1. Si (silicon), substitutional selenium atom (Se_Si), charge +1, spin 1/2, about Td symmetry, nucleus: Si with 4 Si at 2.36 Å, 5.92 Å from the atom with the most spin, mean of 24 alike: r²SCAN on HSE06 geometries net spin on the atom (in its Voronoi cell) 0.001 electrons